Simulation summary

A recoiling B atom in BN [F-43m] (bonded to 4 N, 184-atom cell at 0 K, kicked along [1 1 0.17], 28° from pointing at a bonded neighbour, on a line that passes 0.3 Å from the B atom 2.5 Å ahead, one trajectory after a recoil of 51.4 eV) was studied in RPBE on r2SCAN geometries (remark: not checked against measurements), where its trajectory's peak potential energy above that of the defect-free crystal equals 39.87 eV.